* ZrNi₂Si₂ (space group No. 139), (101) surface plane, outermost layer half a layer of Zr, subsurface Ni: DFT (r2SCAN) outward displacement of the outermost Zr atoms relative to the slab centre -0.37 Å